Compound	Symmetry	Functional	Remark	Mixing enthalpy with respect to Fm-3m KH and Fm-3m CsH [meV per atom]
ordered Cs0.5K0.5H	No. 123	DFT-LDA	doubtful: the cell and its end members may not have kept one structure	44.44